Simulation summary

crystal  space group  system  theory  D(E) averaged from about 0.4 eV below to about 0.4 eV above EF [states/eV per atom]
Co5Ru3Si2Ge2  Pmm2  on the lattice of Co5Ni3Si2Ge2  GGA-PBE  1.109